Computed values

formula; space group; functional; remark; result
Zn₄AgMn; P4/mmm, no. 123; r²SCAN; -; "shortest Zn–Zn distance 2.65 Å; shortest Mn–Zn distance 2.69 Å; shortest Ag–Zn distance 2.78 Å"
Ca₂SrBaSb₂O; I4mm, no. 107; r2SCAN+rVV10; -; compression modulus 46 GPa
C₃HClS₃; P2₁/c, no. 14; r2SCAN+rVV10; -; "conduction-band density-of-states effective mass 2.7 m₀; Nc at 300 K 1.1e+20 cm^-3; E_CB2 − E_CB1 0.00 eV; effective mass of holes 4.7 m₀; mh* (DOS) 6.1 m₀; effective DOS Nv (T = 300 K) 3.8e+20 cm^-3"
InScAc₂S₆; P2₁/c, no. 14; r²SCAN; -; "electric field gradient Vzz at Sc 1.84 ×10²¹ V/m²; Sc-site field-gradient asymmetry parameter 0.15; absolute value of the nuclear quadrupole coupling constant of scandium 9.81 MHz; max. NQR freq. (Sc) 2.10 MHz; electric field gradient Vzz at In 5.15 ×10²¹ V/m²; In-site field-gradient asymmetry parameter 0.34"
ordered Ba₀.₅Sr₀.₅Mg; P4/mmm, no. 123; r²SCAN; -; "absorption cross section per unit volume of a small sphere in water from 400 to 700 nm 30 μm²/μm³; absorption cross section per unit volume of a small sphere in water from 700 to 1350 nm 11 μm²/μm³"
Ir₆MnTi₅; Immm, no. 71; r²SCAN; metallic, and in good metals electrons carry most of the heat; "K/μ 2.33; longitudinal sound velocity 5.21 km s⁻¹; transverse wave speed cT 2.72 km s⁻¹; mean sound velocity vm 3.04 km s⁻¹; Debye temperature TD 370 K; glass limit of κ_lat 0.99 W/m·K"
Co₂SrSb₂; I4/mmm, no. 139; r²SCAN; -; "electron occupation of the 3d subshell per cobalt atom 8.1; occupied Co 3d band center relative to the Fermi level -1.66 eV; electron occupation of the 5s subshell per antimony atom 1.7; occupied Sb 5s band center relative to the Fermi level -10.14 eV; electron occupation of the 5p subshell per antimony atom 3.9; occupied Sb 5p band center relative to the Fermi level -3.66 eV"
Mg8CuZn2; C2/m; r²SCAN; -; "shortest Mg–Cu distance 2.67 Å; shortest Mg–Zn distance 2.75 Å"
YPbLiF₆; P-31c, no. 163; r2SCAN shifted to the HSE06 gap; -; "refractive index n (λ → ∞) 1.57; clamped-ion dielectric permittivity ε(∞) 2.45; n(589 nm) 1.58; birefringence Δn at long wavelengths 0.006; refractive-index anisotropy at 589 nm 0.006; constringence 51"
TeSeI₂; Cm, no. 8; r2SCAN+rVV10 shifted to the HSE06 gap; -; "refractive index n at 55° from [100] (λ = 589 nm) 3.40; refractive index along the b axis at 589 nm 4.35; 589 nm refractive index for polarization 33° off the c-axis 5.40"
Ba3CaGa3; P63/mmc; r²SCAN; -; (ρλ)_max (worst transport axis) 52.2 ×10⁻¹⁶ Ω m²
ZnTeF₆; R-3, no. 148; r²SCAN; -; "avg. Bader vol. (Zn) 8.5 Å³; avg. Bader vol. (Te) 13.1 Å³; avg. Bader vol. (F) 15.5 Å³"
Al₄Au₂YSi; P4/nmm, no. 129; r²SCAN; -; "Y 4d partial density of states at the Fermi level per eV per Y atom 0.32; Au 5d partial density of states at the Fermi level per eV per Au atom 0.032; Al 3p partial density of states at the Fermi level per eV per Al atom 0.15; Si 3p partial density of states at the Fermi level per eV per Si atom 0.18"
ZrF; R-3m, no. 166; r2SCAN+rVV10; -; compression modulus 62 GPa
SnAgP₂Se₆; C2, no. 5; r2SCAN+rVV10; -; "shear elastic modulus 12.9 GPa; elastic modulus (E) 33.4 GPa; Poisson ratio 0.29; ρ_calc 5.01 g/cm3; bulk modulus (K) 24.6 GPa; A^U 1.7"
Pd₈CrMg₂; C2/m, no. 12; r²SCAN; -; "mean net atomic charge of Mg from Bader analysis 1.60 e; mean net atomic charge of Cr from Bader analysis 1.00 e; mean net atomic charge of Pd from Bader analysis -0.52 e"